Simulation summary

DFT (r2SCAN) gives Hf₂Ir₃Pt₃ (Pmmm, No. 47) a bulk modulus B of 277 GPa.
r²SCAN+rVV10 gives Rb₄P₂Se₉ (C2/c, No. 15) a bulk modulus B of 16 GPa.